Al6Ag2Fe3Mn in #107
functional: r²SCAN
remark: doubtful
mixing energy relative to Fe2AgAl3 and Mn2AgAl3 in the P4/mmm structure: -42.66 meV/atom
Poisson's ratio from the Hill-averaged bulk and shear moduli: 0.243
isotropic aggregate VP: 5.973 km/s
transverse wave speed cT in a polycrystalline solid: 3.481 km/s
Debye temperature from elastic constants: 479.3 K